Task: estimate the r²SCAN result for SrCaInGa in F4̄3m, cubic.
Answer: formation energy -0.5 eV atom⁻¹

Q: What does r²SCAN give for Ni6Ge2As in P-62m?
A: The width of the hyperbolic frequency range is 0.00 eV and the mean imaginary part of the interband dielectric function from 800 to 2500 nm is 33.